Calculated properties

r2SCAN gives GeSi3O8 (C2) (-1.6% uniaxial strain along [010]) a lattice constant a of 7.074 Å, a lattice constant b of 6.938 Å, a lattice constant c of 6.924 Å, a density of 2.784 g/cm³, a mean distance to the nearest neighbour of 1.626 Å and a shortest distance from O to its first shell of neighbours of 1.611 Å.
PET-MAD-S 1.6+D3(BJ) (machine-learned potential) predicts that monoclinic Nb4As3P (No. 5) (+0.8% biaxial strain parallel to (010)) has a volume of 17.0 Å³/atom.
PBEsol predicts that zinc-blende SiGe has a volume of 21.5 Å³/atom.
LDA predicts that trigonal CaZnO2 (No. 156) (-3% biaxial strain parallel to (11-20)) has a volume of 13.7 Å³/atom.